Computed values

MeOH adsorbed on α-cristobalite SiO2(101) with 4.9 Cl per nm², adsorbed as the whole molecule, 0.61 per square nanometre by r2SCAN+rVV10 → minimum nonbonded O(ads)···Si(surf) distance 3.05 Å, largest change in C-H bond length on adsorption -0.006 Å, largest change in C-O bond length on adsorption 0.004 Å, largest change in O-H bond length on adsorption 0.003 Å